First-principles data

NbMnRuSi (F-43m) | r2SCAN | interband absorption edge: 1.06 eV | total solar absorptance of an opaque surface: 45 % | VLT (10 nm film): 10 % | mean imaginary dielectric constant ε₂ due to interband transitions at wavelengths of 800 to 2500 nm: 2.8